Calculations on the (110) surface of BaTeF6 [Fdd2] (ending in 2 F (out of 3 F) over half a plane of F, half a plane of Te, BaF, F, F, half a plane of F, F (out of 3 F) and 2 F, from the bulk band edges) with DFT-HSE06 yield an ionization potential of 9.65 eV.
Calculations on the (10-10) surface of Mn2InCr3Se8 [R-3m] (ending in half a plane of Cr2Se4 over Se, from the bulk band edges) with DFT-HSE06 yield an ionization potential of 5.83 eV.
Calculations on the (10-11) surface of Cs3Bi2Br9 [P-3m1] (ending in half a plane of Br over CsBr, from the bulk band edges) with DFT-HSE06 yield an ionization potential of 6.56 eV.
Calculations on the (010) facet of Ca2PO3N [Pnma] (O-terminated, with Ca2PON beneath, from the bulk band edges) with DFT-HSE06 yield an ionization potential of 6.04 eV.
Calculations on the (010) facet of InV2O6 [C2] (InO2-terminated, with V beneath, from the bulk band edges) with DFT-HSE06 yield an ionization potential of 6.39 eV.
Calculations on the (11-1) facet of wolframite-type InTaO4 (O-terminated, with O and O beneath, from the bulk band edges) with DFT-r2SCAN yield an ionization potential of 7.75 eV.
Calculations on the (10-11) facet of KAsF6 [R-3m] (terminated by a half-occupied layer of K, with 2 F beneath, from the bulk band edges) with DFT-r2SCAN yield an ionization potential of 8.09 eV.
With DFT-HSE06, we obtain for the (130) facet of Ba3Sb4 [Fdd2] (terminated by 0.5 Ba (out of 3 Ba), with a half-occupied layer of Sb, a half-occupied layer of Sb and Sb beneath, from the bulk band edges) an ionization potential of 3.84 eV.